Calculated properties

Q: What does LAK on r2SCAN geometries give for an O atom (bonded to 3 Ga and 1 Zn; to 2 Ga and 1 Zn without the defect; 3.60 Å from the defect) at interstitial H (charge -1; as a hydroxyl; nearest metals Ga at 2.2 Å, Zn at 2.5 Å, Ga at 2.5 Å, Ga at 2.7 Å and Ga at 3.1 Å) in non-crystalline Ga-Zn oxide of metal composition Ga:Zn = 5:1 (remark: such values missed their lab check; a learned potential made the glass; metals trap two of the electrons; includes a lasting rearrangement of the glass; the sign means little, as η is near 1)?
A: The quadrupole coupling C_Q of ¹⁷O is 1.76 MHz.

Q: What does DD-PBE0 on HSE06 geometries give for C on O's site next to Cl on O's site in monoclinic ZrO2 (P21/c) (charge -2, spin 1/2, on the O site with 4 Zr at a mean 2.21 Å and the O site with 3 Zr at a mean 2.09 Å, about C1 symmetry, nucleus: Zr with 7 O at 2.06 to 2.28 Å, 3.11 Å from the atom with the most spin) (remark: hardly checked against measurements for such a metal; much of the isotropic part may be the PAW potential's error; the isotropic part is numerically unsure by about 3 MHz; the orbital term is left out, and may be large; the isotropic part lacks core polarization)?
A: The isotropic ⁹¹Zr hyperfine coupling a is 32.3 MHz.

Task: estimate the DD-r2SCAN result for Cl on P's site in zinc-blende GaP (F-43m) (net spin 0 μB at charge +2 and 1 μB at charge +1) (remark: one charge is never the lowest (negative U); such barriers missed their lab check, and real ones can be far lower).
Answer: Marcus capture barrier (electron capture at charge +2) 1.82 eV

Q: What does r2SCAN-D4//ωB97X-D3(BJ) give for the reactant complex of the gas-phase abstraction Pt(MeCp)(CH3)3 + O → Pt(MeCp)(CH2)(CH3)2 + OH (triplet multiplicity) (remark: not checked against measurements)?
A: The enthalpy at 298 K relative to the separated reactants is -105.7 kJ/mol.

Task: estimate the rev-vdW-DF2 result for the reaction CH₂CHCH₂* + O* → CH₂CHCH* + OH* on the Ir(100) surface (remark: this method missed its lab check).
Answer: activation barrier from the separately adsorbed reactants 0.89 eV

Task: estimate the DFT (PBEsol) result for the band of the bend of GeH bonded to Ge and two Si (2 modes per cell) at the reacting site after the step GeH4(g) → GeH3* + H* (at two bonded surface atoms (bare Ge and bare Ge)) on Si(110) slab with H atoms on the remaining surface sites (1.3 nm² surface cell) (remark: not checked against measurements; the product may have lower forms; rough, from few k-points).
Answer: infrared intensity (per cell, summed over both in-plane directions) 550 km/mol

Task: estimate the r2SCAN on r2SCAN+rVV10 geometries result for a C atom (in C2H6In; bonded to 3 H and In; one of 2 alike) of the adsorbed product of the step InMe3 → InMe2* + Me* on bare TiN(100) (coverage 0.86 per nm²) (remark: the product may have lower forms).
Answer: Bader charge of C (ground state) -0.39 e, Bader charge of C (with the core hole, counting its charge) -1.21 e and adsorbate's gain of Bader electrons with the core hole (which overstates the charge transfer) 0.58

Task: estimate the RPBE//rev-vdW-DF2 result for the reaction O₂* → 2 O* on Ru(10-15) precovered with 1.2 dmbd per nm² (1.69 nm² cell, dmbd: 2,3-dimethylbutadiene) (remark: the clean surface's value is doubtful; the clean surface's cell may differ in width).
Answer: energy of the transition state less that on the clean surface, both relative to the gas -0.02 eV

Q: What does LAK on r2SCAN geometries give for a Zn atom (neighbours O at 1.85, 1.86 and 1.99 Å; nearest metal Zn at 2.86 Å; 1.99 Å from the defect) at an O vacancy (charge +2; the missing O was bonded to 3 In and 1 Zn; nearest metals Zn at 2.0 Å, In at 2.2 Å, In at 2.6 Å, Zn at 2.8 Å and In at 3.2 Å) in amorphous In-Ga-Zn-O (In:Ga:Zn = 2:1:2) (remark: such values missed their lab check; a learned potential made the glass)?
A: The quadrupole coupling C_Q of ⁶⁷Zn is 52.8 MHz and the field-gradient asymmetry η is 0.57.

Task: estimate the HISS result for a substitutional antimony impurity at the zinc site (Sb_Zn) in wurtzite OZn (total spin moment of 0 μB in the +3 charge state and 1 μB in the +2 charge state, with a metastable structure in the +3 charge state) (remark: one charge is never the lowest (negative U); this method missed its lab check).
Answer: transition level above valence band (+3/+2) 1.93 eV and transition level below conduction band (+3/+2) 1.53 eV

Q: What does ωB97X-D3(BJ) give for gaseous Sc(SMe)3⁻ (doublet, anion of: tris(methanethiolato)scandium)?
A: The zero-point energy is 3.154 eV.

Q: What does collision-limit rate theory on CCSD(T)//ωB97X-D3(BJ) give for the metathesis reaction HfH₃(CH₃O) + BH₃ → HfH₄ + BH₂OCH₃ in the gas phase (remark: not checked against measurements; no saddle was found, and the real rate may be far lower; the pair may be trapped as a complex)?
A: The log10 of an upper bound on the rate constant in cm³ molecule⁻¹ s⁻¹ (100 °C, high-pressure limit) is -20.8, the log10 of an upper bound on the rate constant in cm³ molecule⁻¹ s⁻¹ (200 °C, high-pressure limit) is -18.4, the log10 of an upper bound on the rate constant in cm³ molecule⁻¹ s⁻¹ (300 °C, high-pressure limit) is -16.8 and the log10 of an upper bound on the rate constant in cm³ molecule⁻¹ s⁻¹ (400 °C, high-pressure limit) is -15.7.

Task: estimate the HSE06 on r2SCAN+rVV10 geometries result for zinc-blende-type ZnO alloyed with Co at a cation fraction of 8.33% (no applied stress, one SQS realization with cell contents Zn₄₄Co₄O₄₈) (remark: this method missed its lab check; an electronic state is unsure; a structure has almost no gap, so the k-mesh may be too coarse).
Answer: theoretical band gap (counting any defect levels) 1.93 eV

Q: What does binary-encounter-Bethe (BEB) theory on G0W0 levels//ωB97X-D3(BJ) give for gaseous TaOF (name: fluorooxotantalum) (remark: not checked against measurements; spin-contaminated)?
A: The electron-impact ionization rate coefficient (Maxwellian electrons, kT = 2 eV) is 4.7e-16 m³/s, the electron-impact ionization rate coefficient (Maxwellian electrons, kT = 3 eV) is 2.7e-15 m³/s, the electron-impact ionization rate coefficient (Maxwellian electrons, kT = 5 eV) is 1.4e-14 m³/s and the electron-impact ionization rate coefficient (Maxwellian electrons, kT = 10 eV) is 6e-14 m³/s.

Task: estimate the LAK on r2SCAN geometries result for a Zn atom (bonded to 4 O; 3.68 Å from the defect) at interstitial H (charge -1; as a hydroxyl; nearest metals Ga at 2.6 Å, Ga at 2.7 Å, In at 2.9 Å, Ga at 3.0 Å and Ga at 3.4 Å) in InGaZnO₄ in the amorphous phase (remark: such values missed their lab check; a learned potential made the glass; metals trap two of the electrons, and in HSE06 such forms are almost never as stable as charge +1; includes a lasting rearrangement of the glass).
Answer: quadrupole coupling C_Q of ⁶⁷Zn -11.0 MHz

Q: What does LAK on r2SCAN geometries give for a Ga atom (bonded to 4 O; 3.94 Å from the defect) at interstitial H (charge +1; as a hydroxyl; nearest metals Ga at 2.4 Å, Ga at 2.5 Å, Ga at 2.7 Å, Ga at 3.0 Å and Ga at 3.5 Å) in Ga₂O₃ in the amorphous phase (remark: such values missed their lab check; a learned potential made the glass; includes a lasting rearrangement of the glass)?
A: The quadrupole coupling C_Q of ⁷¹Ga is 27.8 MHz.

Q: What does r2SCAN meta-GGA give for vanadium (V, which isn't a vacancy) on La's site in hexagonal La2O3 (P-3m1) (net spin 3 μB at charge -1 and 4 μB at charge -2, in a metastable form at charge -1) (remark: it has rearranged away from the named sites; such energies were too low in their lab check)?
A: The vertical photoionization energy (electron release from charge -2) is 1.41 eV.

Q: What does rev-vdW-DF2 give for an ordered monolayer of the phosphonic acid C4H11O3P (R-PO(OH)2 → RPO3H* + ½ H2, R = butyl) on clean θ-TaN(0001) slab terminated in Ta (grafting density 3.36 molecules/nm², 1 per simulation cell) (remark: not checked against measurements)?
A: The work function of the uncoated surface is 5.27 eV.

Q: What does LC-ωPBE-D3(BJ)/SMD//B3LYP-D4 give for the HF/H₃O⁺ etching step that cleaves the Si-H bond of SiH₃-H in aqueous solution (extra explicit H2O: 3, etchant: 1 mol/L, preassociated, pathway: direct, no adduct) (remark: this method missed its lab check)?
A: The Gibbs energy barrier at 25 °C (largest rise from the reactants or any minimum reached first) is 98.2 kJ/mol and the log10 of the Eyring rate per bond in s⁻¹ (25 °C, 1 mol/L of preassociated etchant) is -4.4.

Q: What does LAK on r2SCAN geometries give for an O atom (bonded to 3 Ga at 1.89 to 1.94 Å) in amorphous Ga-Zn oxide (Ga:Zn = 1:1) (defect-free, quenched sample 8) (remark: such values missed their lab check; a learned potential made the glass)?
A: The quadrupole coupling C_Q of ¹⁷O is 5.89 MHz.

Q: What does r2SCAN meta-GGA give for an O atom (bonded to 4 In; to 3 In without the defect; 3.16 Å from the defect) at interstitial H (charge -1; as a hydroxyl; nearest metals Ga at 2.4 Å, In at 2.5 Å, In at 2.6 Å, In at 2.6 Å and In at 2.9 Å) in non-crystalline In-Ga oxide of metal composition In:Ga = 2:1 (remark: not checked against measurements; a learned potential made the glass; it may ionize in a larger cell; metals trap two of the electrons, and in HSE06 such forms are almost never as stable as charge +1; without the cell's charged background, about 0.2 eV higher per unit of positive charge; with the core hole its sign may differ)?
A: The initial-state O 1s binding-energy shift (relative to its element's mean in the defect-free film) is -0.05 eV and the initial-state O 1s binding-energy shift (relative to the same atom without the defect) is 0.06 eV.

Q: What does r2SCAN meta-GGA give for Ti substituting for Ni at the Σ5 (310)[001] symmetric tilt grain boundary in fluorite NiSi2 (one solute atom per 0.92 nm²) (remark: not checked against measurements; may depend strongly on the coverage; the fracture surfaces are metastable; the cut leaves faces that lie above the crystal's plain ones)?
A: The Rice-Wang change in the work of separation per solute atom (negative if embrittling) (solute left where the cleavage finds it) is 0.46 eV, the change in the work of separation per area (solute left where the cleavage finds it) is 0.08 J/m² and the free-surface segregation energy from its most stable form, off the lattice sites beside an empty Ni site, in bulk NiSi2 (negative if bound) (solute left where the cleavage finds it) is -1.65 eV.

Q: What does RPBE ΔSCF on r2SCAN+rVV10 geometries give for a C atom (bonded to 3 H and N; one of 8 alike) of intact adsorbed Hf(NMe2)4 on clean Rh(111) (1.01 nm⁻² coverage) (remark: not checked against measurements)?
A: The core-level C 1s binding-energy shift (relative to C bonded to 3 H and N in gaseous Hf(NMe2)4, a mean over 8 such atoms, after adding the adsorbate-free surface's work function) is -0.53 eV.

Task: estimate the LAK on r2SCAN geometries result for a Ga atom (bonded to 5 O at 1.86 to 2.13 Å) in non-crystalline In-Ga oxide of metal composition In:Ga = 1:5 (quenched structure 7, no defects) (remark: such values missed their lab check; a learned potential made the glass; the sign means little, as η is near 1).
Answer: quadrupole coupling C_Q of ⁷¹Ga -14.0 MHz